formula	symmetry	system	functional	remark	result
Na3Mg3Sc3TeSe8	Cm	gap: G0W0	G0W0 from r2SCAN	may be a smaller cell's indirect gap	calculated least direct gap by G0W0, before the exciton 3.50 eV
Sn₃W₂O₉	#198	-	DFT-r2SCAN	-	net magnetic moment 0.00 μB per atom